trigonal Al2Cu4Zn3 (#164), (10-10) surface plane, 10.8-Å-thick slab by r2SCAN+rVV10 → work function 4.59 eV
orthorhombic IrO8Ti2W (#35) by TPSS → mean density of states in a window of roughly ±0.4 eV centred on E_F 0.226 states/eV per atom
rhombohedral CoGe2Sr (#166), (11-20) surface plane, 4.0-Å-thick slab by r²SCAN (remark: doubtful) → work function 3.52 eV
orthorhombic Ru5Sc6Sn (#71) by HSEsol → mean density of states in a window of roughly ±0.4 eV centred on E_F 0.301 states/eV per atom